Calculated properties

At the DFT-PBEsol level, a neutral vacant Cd site (Va<sub>Cd</sub>) (next to 4 Te) in Cd<sub>3</sub>SeTe<sub>2</sub> [I-4m2] (supercell size: 30 atoms, reference: pure elements) shows a formation energy of 2.5 eV.
At the DFT-PBEsol level, PtAg3Cu4 [R3m] shows a density of states within about 0.2 eV of the Fermi energy of 0.303 states/eV per atom.